DFT results

According to HSE06, a Si atom (bonded to 4 O at 1.59 to 1.63 Å; 3.4 Å from the defect's centre; 2.5 Å into the amorphous SiO2 from the interface) at interstitial H (charge -1; 0.1 Å into the Si from the interface) in a stack of SiO2-on-silicon system with (110) substrate orientation (remark: one small model of the interface) has an intrinsic-atomic-orbital (IAO) charge of Si (ground state) of 1.81 e.